Calculated properties

| Compound | Symmetry | System | Method | WF [eV] |
|---|---|---|---|---|
| MoP2 | Cmc21 | (010) surface, 16.7 Å film | PBEsol | 4.85 |